Calculated properties

Compound  Space group  Case  Theory  Result
tetragonal MgCd<sub>2</sub>Hg<sub>2</sub>S<sub>5</sub>  I-4m2, #119  (100)-oriented surface, 8.3 Å thick  HSE  ionization energy 6.42 eV
tetragonal Sc<sub>4</sub>ZrAg  P4/mmm, #123  (101)-oriented surface, 9.3 Å thick  SG4  density of states within about 0.2 eV of the Fermi level 1.516 states/eV per atom